Formula & Symmetry & Method & Remark & net magnetization [Bohr magnetons per atom] \\
\hline
rhombohedral Tm$_{3}$YC$_{2}$O$_{2}$ & #160 & r²SCAN & 4f moments left out & 0.0 \\
monoclinic KNaSi$_{8}$ & #14 & r2SCAN+rVV10 & - & 0.0 \\
filled skutterudite LaRu$_{4}$P$_{12}$ & - & GGA-PBE & - & 0.0 \\
cubic Cu$_{4}$TiS$_{4}$ & #215 & r2SCAN+rVV10 & - & 0.0 \\
monoclinic thallium indium disulfide & #8 & r2SCANh & - & 0.0 \\
orthorhombic Na$_{5}$AuSb$_{2}$ & #51 & r2SCAN+rVV10 & - & 0.0 \\
NdRh2Si2 & I4/mmm & GGA-PBE & 4f moments left out & 0.0 \\
cubic MnFe$_{2}$Co & #225 & r²SCAN & - & 2.7 \\
cubic Li$_{2}$CuSn & #216 & GGA-PBE & - & 0.0 \\
cubic Co$_{2}$NbSi & #225 & r²SCAN & - & 0.7 \\
monoclinic Li$_{2}$GaAlO$_{4}$ & #10 & GGA-PBE & - & 0.0 \\
LuY2O4F & C2/m & HSE & - & 0.0 \\
orthorhombic calcium metagermanate & #63 & HSE & - & 0.0 \\
Sr4FeOS4 & R-3m & r²SCAN & - & 0.0 \\
orthorhombic KCo$_{2}$F$_{6}$ & #31 & r2SCAN+U & - & 0.1 \\
Li2P2S6 & C2/m & r²SCAN & - & 0.0 \\